When Fe₂Pt₃Pd₇ (C2/m) is calculated with DFT (PBEsol), the mean atomic volume is 14.3 A^3/atom.
When K2ZrTaO6 (Fm-3m) is calculated with DFT-LDA, the mean atomic volume is 13.3 A^3/atom.
When Nb2Mo2CN3 (P3m1) is calculated with r2SCAN meta-GGA, the mean atomic volume is 10.6 A^3/atom.
We ran r2SCAN meta-GGA on PdPt₄ (C2/m) (at 8 gigapascals) and found that its mean atomic volume is 14.8 A^3/atom.